Computed values

Compound	Theory	Result
P3₁21 barium zincate (101̄0)/F4̄3m ScNiSb(110) interface, coincidence cell 2	r2SCAN+rVV10	work of separation 1.91 J/m²; shortest distance across 1.95 Å; interface dipole -2.28 eV
I4̄3d bismuth germanate (110)/F4̄3m copper(I) iodide (110) interface	r2SCAN+rVV10	work of separation 0.328 J/m²; shortest distance across 1.91 Å; interface dipole -0.516 eV
Pm3̄m Mg₃NF₃(100)/P6₃/mmc boron nitride (0001) interface	r2SCAN+rVV10	work of separation 0.405 J/m²; shortest distance across 1.65 Å; interface dipole -0.434 eV
P2₁/m Pt₆Si₅(001)/I4₁/amd tungsten monoboride (001) interface	r2SCAN+rVV10	work of separation 3.48 J/m²; shortest distance across 2.08 Å; contact potential 0.505 eV